Compound  Space group  Case  Theory  Remark  ΔE_f [eV atom⁻¹]  experimental value
NiAu  R-3m  -  AM05  -  0.25  -
InSbSe2Te  -  2D slab  LDA  -  -0.23  -
B4Fe4La  #86  -  GGA-PBE  -  -0.42  -
N3TaW2  #187  -  r²SCAN+rVV10  -  -0.63  -
As2In3P  #44  -  GGA-PBE  -  -0.25  -
AsIn3NP  #6  -  GGA-PBE  -  0.01  -
TiWO5  Amm2  -  LDA  -  -2.94  -
LaYSc2O6  R3  -  GGA-PBEsol  -  -3.49  -
TaZn2  #227  -  SevenNet-l3i5 (machine-learned potential)  -  -0.10  -
AlGaO3  #155  -  AM05  doubtful: it includes the strain energy of another functional's geometry  -2.50  -
CuGa6Ru  #187  -  PET-OMat-S (machine-learned potential)  -  -0.05  -
PtSiV  #216  -  r²SCAN  -  -0.56  -
BaGa2Li2  #139  -  RPBE  -  -0.28  -
CoCuGa3  P3m1  -  LDA  doubtful: it includes the strain energy of another functional's geometry  -0.26  -
OTeTi  #156  -  GGA-PBEsol  -  -1.73  -
ordered InP0.5As0.5  #29  -  GGA-PBE  -  -0.11  -
cuprostibite (dicopper antimonide)  -  -  SevenNet-0 (machine-learned potential)  -  0.01  formation enthalpy -12.6 kJ/mol, or -0.0435 eV/atom (298 K)
PtIrSi  F-43m  -  GGA-PBEsol  doubtful: it includes the strain energy of another functional's geometry  -0.68  -
Ti3Zn  #221  -  TPSS  -  -0.12  -
ordered Sn0.5Ge0.5O2  #12  -  GGA-PBE  doubtful: it includes the strain energy of another functional's geometry  -1.17  -
Cs2O4SiSr  #164  -  GGA-PBEsol  -  -1.48  -
ordered Mg0.5Zn0.5O  #187  -  GGA-PBE  -  -2.00  -
AsGaInSb  #156  -  PBE+D3  -  -0.13  -
SeTeW  #187  -  GGA-PBE  doubtful: it includes the strain energy of another functional's geometry  -0.20  -